DFT results

Q: What does PBEsol ΔSCF on r2SCAN+rVV10 geometries give for a Ta atom (bonded to 5 Cl, and to O of the surface) of intact adsorbed TaCl5 on amorphous SiO2 surface with OH at an areal density of 4.1 nm⁻² (adsorbed at a surface density of 0.69 × 10¹⁴ per cm²) (remark: not checked against measurements; one small patch, and a learned potential made the glass; the surface is metastable, as it has a lower form; less sure for a transition metal in a compound)?
A: The shift in Ta 4f7/2 core ionisation energy relative to tantalum attached to 5 Cl in TaCl5 gas is -1.04 eV.

Task: estimate the r2SCAN ΔSCF on r2SCAN+rVV10 geometries result for a surface Ta atom (bonded to 5 N, and to P of the adsorbate; 0.6 Å below the adsorbate-free surface's top heavy atom) beside intact adsorbed PH3 on clean, distorted cubic TaN(100) surface (adsorbed at a surface density of 0.65 × 10¹⁴ per cm²) (remark: its lab check passed, but had no case like this; the thin slab distorts; the surface is metastable, as it has a lower form; the slab is probably too thin, so it may be 0.4 eV off).
Answer: Ta 4f7/2 CLS relative to the substrate component -0.22 eV, Ta 4f7/2 BE shift from the substrate line (initial-state part only) -0.34 eV and final-state (screening) contribution to the Ta 4f7/2 binding energy shift from the substrate line 0.12 eV

Q: What does HSE06 ΔSCF on r2SCAN+rVV10 geometries give for a Ta atom (bonded to 5 F, and to 3 O of the surface) of intact adsorbed TaF5 on amorphous Al2O3 surface with OH at an areal density of 7.2 nm⁻² (adsorbed at a surface density of 0.90 × 10¹⁴ per cm²) (remark: not checked against measurements; one small patch, and a learned potential made the glass; the surface is metastable, as it has a lower form; a bond of the surface opens; less sure for a transition metal in a compound)?
A: The shift in Ta 4f7/2 core ionisation energy relative to tantalum attached to 5 F in TaF5 gas is -3.31 eV.

Q: What does HSE06 ΔSCF on r2SCAN+rVV10 geometries give for a Ta atom (in C8H24N4Ta; bonded to 4 N, and to O of the surface) of the adsorbed product of the step Ta(NMe2)5 → Ta(NMe2)4* + NMe2* on bare a-InGaZnO4 (adsorbed at a surface density of 0.86 × 10¹⁴ per cm²) (remark: not checked against measurements; one small patch, and a learned potential made the glass; the product may have lower forms; less sure for a transition metal in a compound)?
A: The core-level Ta 4f7/2 binding-energy shift (relative to Ta bonded to 5 N in gaseous Ta(NMe2)5) is 1.46 eV.

Q: What does PBEsol ΔSCF on r2SCAN+rVV10 geometries give for a Ta atom (bonded to 5 N, and to 2 Ru of the surface) of intact adsorbed Ta(NMe2)5 on Ru(0001) (clean surface) (adsorbed at a surface density of 0.99 × 10¹⁴ per cm²) (remark: not checked against measurements; at best metastable, as a reacted form is lower; less sure for a transition metal in a compound)?
A: The core-level Ta 4f7/2 binding-energy shift (relative to Ta bonded to 5 N in gaseous Ta(NMe2)5, after adding the adsorbate-free surface's work function) is 0.21 eV.